Computed values

Within r2SCAN meta-GGA, the (105) face of tetragonal Ni₃P₃Zr (I4/mmm) (NSP calculation) is found to have a surface energy per unit area of 1.11 J m⁻².
cubic Ge₁₉Si₁₂Sn (I-43m) was studied in r2SCAN meta-GGA, where its mass per unit volume equals 4.33 g/cm^3, its energy above the convex hull of competing phases equals 22 meV atom⁻¹ and its cohesive energy of the solid equals 4.13 eV/atom.
The (110) surface of Fe4CoAl (P4/mmm) was studied in r2SCAN meta-GGA, where its surface energy per unit area equals 2.25 J m⁻².
Cu2Ga2Al4TeS9 (P1) was studied in HSE06 hybrid DFT, where its calculated band gap equals 2.72 eV.
The (11-23) face of rhombohedral IrRu₃Y₂ (R-3m) was studied in r2SCAN meta-GGA, where its work function Φ equals 3.66 eV.
Within DFT (PBEsol), LiTi4S8 (F-43m) is found to have a formation energy of -1.38 eV/atom.
anatase O₂Ti (I4₁/amd) (ion: H, by: interstitial, directions: 3) was studied in r²SCAN (on a learned potential's structures, which DFT didn't relax again where its forces were small, with any size correction from that potential's own relaxations), where its E_m (H_i, 3D) equals 1.09 eV.
Within r2SCAN meta-GGA, the (11-20) surface of Tm3AlO6 (R-3) is found to have a surface energy per unit area of 1.65 J m⁻².
Mn2Ni3Sn2 (P-4m2) was studied in r2SCAN meta-GGA, where its largest local moment equals 3.82 μB, its saturation magnetization equals 0.92 T, its magnitude of the spin polarization at the Fermi level equals 5 % and its energy change from FM to the most stable non-FM ordering equals 35 meV per magnetic atom.
Within r²SCAN+rVV10, SrPd3O4 (Pm-3n) is found to have a formation energy of -1.37 eV/atom.
Within r2SCAN meta-GGA, monoclinic Al₇LiN₆O₂ (P2/m) is found to have a weighted surface energy of the Wulff shape of 1.16 J m⁻², a percentage area of the main crystallographic form in the equilibrium habit of 66 %, an equilibrium crystal shape (ECS) flatness of 4.09, an elongation of the equilibrium crystal shape of 1.08, a sphericity Ψ of the equilibrium particle shape of 0.65 and an energy of formation for a particle 5 nanometres in size of -1.810 eV/atom.
Within r2SCAN meta-GGA, orthorhombic HLuO (Pnma) is found to have a formation energy of -2.44 eV/atom.
rhombohedral Fe₁₂Ga₆W₇ (R-3m) was studied in r²SCAN, with faces that a learned potential relaxed and DFT didn't, where its E_form of a 5 nm particle from MLFF-relaxed slabs not re-relaxed in DFT equals 0.300 eV/atom.
Ca2Ge3O8 (C2/m) was studied in HSE06 hybrid DFT, where its formation energy equals -2.23 eV/atom.
Within r2SCAN meta-GGA, ScBS3 (Pnma) is found to have a calculated band gap of 1.49 eV.
trigonal Cs₂La₂S₃ (P-3m1) was studied in rev-vdW-DF2, where its formation energy equals -1.76 eV/atom.
hexagonal Be₂Pd₃Sr (P6/mmm) was studied in r2SCAN meta-GGA, where its magnetic moment equals 0.00 μB per atom.
NaTi3VO3 (R3m) was studied in r²SCAN+rVV10, where its mass per unit volume equals 4.74 g/cm^3, its energy above the convex hull of competing phases equals 84 meV atom⁻¹, its cohesive energy of the solid equals 5.74 eV/atom and its N(E_F) equals 0.17 per eV per atom.
Within r²SCAN+rVV10, orthorhombic CdHg₄Te₅ (Ima2) is found to have a weighted surface energy of the Wulff shape of 0.16 J m⁻², an equilibrium crystal shape (ECS) flatness of 1.26 and an energy of formation for a particle 5 nanometres in size of -0.105 eV/atom.
rhombohedral Au₄N₃Ti₄ (R-3m) was studied in r2SCAN meta-GGA, where its mass per unit volume equals 11.75 g/cm^3, its energy above the convex hull of competing phases equals 26 meV atom⁻¹, its cohesive energy of the solid equals 5.43 eV/atom and its N(E_F) equals 0.43 per eV per atom.
tetragonal AlPS₄ (I-4) was studied in HSE06+D3, where its calculated direct band gap equals 3.77 eV and its mass per unit volume equals 2.44 g/cm^3.
monoclinic CaLu₂S₅SeZr (Cm) was studied in r2SCAN meta-GGA, where its average volume per atom equals 25.3 A^3/atom.
Within r²SCAN+rVV10, trigonal Se₃TeW₂ (P3m1) is found to have an average volume per atom of 21.8 A^3/atom.
Within r2SCAN meta-GGA, the (210) face of half-Heusler HfNiSn (F-43m) (NSP calculation) is found to have a surface energy per unit area of 2.20 J m⁻².
Within r2SCAN meta-GGA, orthorhombic BNb (Pnma) is found to have a magnetic moment of 0.00 μB per atom.
orthorhombic Ga₂GeZr (Cmcm) was studied in r2SCAN meta-GGA, where its average volume per atom equals 18.3 A^3/atom.
Within r²SCAN+rVV10, tetragonal In₁₇N₁₂ (P-4m2) is found to have a formation energy of -0.09 eV/atom.
Within HISS, monoclinic BeLi₂Se₄Si (Pc) is found to have a calculated HISS band gap of 4.06 eV and a calculated HISS minimum direct gap minus fundamental gap of 0.22 eV.
Within HSE06 hybrid DFT, hexagonal STeTh (P-62m) is found to have a calculated direct band gap of 0.59 eV and a calculated band gap with SOC of 0.26 eV.
In experiments on VB2 (P6/mmm), the Young's modulus is 510 GPa. AlB2-type VB2 (P6/mmm) was studied in r2SCAN meta-GGA, where its shear modulus μ equals 256 GPa and its elastic modulus equals 597 GPa.
orthorhombic Mg₇O₁₀Zn₃ (Cmmm) was studied in HSE06 with spin-orbit coupling where it matters, over all directions, where its effective mass of electrons equals 0.32 m_e.
Within r2SCAN meta-GGA, Sc7Pd40AlSn8 (I4/mmm) is found to have a formation energy of -0.69 eV/atom.